{"compound": "Ti₄AlC₂Sb", "space_group": "P-6m2", "system": "Ge replacing Al, 1/4 substitution", "method": "DFT (PBEsol)", "lattice constant a [Å]": 3.118, "lattice constant c [Å]": 13.32, "mean distance from the doped site to its 12 nearest neighbours [Å]": 2.972, "change in volume per atom [%]": -0.665}
{"compound": "TiVS4", "space_group": "P-3m1", "system": "under -2.4% of biaxial strain in the (0001) plane", "method": "PBE+D3(BJ)", "lattice constant a [Å]": 3.181, "lattice constant c [Å]": 11.22}
{"compound": "HfTi₃Si₄", "space_group": "Pmmm", "method": "DFT (PBEsol)", "lattice constant a [Å]": 3.650, "lattice constant b [Å]": 4.263, "lattice constant c [Å]": 7.638, "density [g/cm³]": 6.070, "mean distance to the nearest neighbour [Å]": 2.623, "mean distance from Hf to its 12 nearest neighbours [Å]": 2.794}
{"compound": "1T-PtSe2", "space_group": "P-3m1", "system": "P substituting for Se, 1 in 18", "method": "PBE+D3(BJ)", "lattice constant a [Å]": 3.763, "lattice constant c [Å]": 4.794, "mean distance from the doped site to its 3 nearest neighbours [Å]": 2.417, "change in volume per atom [%]": -1.151}